Calculated properties

Compound	Space group	System	Method	Remark	Result
In3GaAs4	R3m	neutral Ga vacancy (site 1 of 2), 48-atom cell, from the pure elements	SevenNet-l3i5 (machine-learned potential)	-	formation energy 2.0 eV
tetragonal Ni8AgCu3Sn4	P4/mmm, #123	antimony at the tin position (next to 4 Ag, 2 Cu and 8 Ni), sublattice concentration 1/8	N12	doubtful: it includes the strain energy of another functional's geometry	substitution energy 0.1 eV
cubic AgIn2	Fm-3m, #225	neutral missing indium atom, 24-atom supercell, In-rich conditions	r2SCAN+SOC	doubtful	formation energy 1.1 eV
monoclinic Ca2ScMoO6	C2/m, #12	nitrogen at the oxygen position (4-fold site), dopant: N, 16.7%	optB88-vdW+U	-	net spin moment of the cell 0.000 μB; largest spin moment on one atom 0.000 μB
Pd9CuBi2	P4/mmm	neutral Cu-on-Bi antisite, 24-atom cell	DFT-r2SCAN	-	mean outward shift of the defect site's first shell of neighbours -0.062 Å; largest shift of a host atom 0.101 Å
triclinic ordered Mg0.5Zn1.5BiSbN4	P1, #1	-	DFT-r2SCAN	-	energy of mixing from Mg2BiSbN4 and Zn2BiSbN4 in the Pmn21 structure 1.283 meV/atom
TiAlBr5Cl	P1	-	DFT-r2SCAN	-	volume 25 Å³ per atom
tetragonal ordered Hf0.5Zr0.5Pd6In	I4/mmm, #139	-	PET-OMat-S (machine-learned potential)	-	volume 16 Å³ per atom
NbInS2	P-6m2	(11-20) surface, 8.2 Å film	DFT-r2SCAN	-	mean distance to the nearest neighbour 2.526 Å; distance between the film's outermost nuclei 6.973 Å; shortest distance between two atoms 2.380 Å
ScPd5Si	P4/mmm	-	DFT-r2SCAN	-	lattice constant a 3.949 Å; lattice constant c 6.939 Å
cubic YbHg	Pm-3m, #221	(110) surface, 7.8 Å thick film	PET-OMat-S (machine-learned potential)	-	surface energy 0.8 J/m²
Ti2InN	R-3m	Al substituting for In, 1 in 7	HSEsol	-	density of states within about 0.4 eV of the Fermi level 0.347 states/eV per atom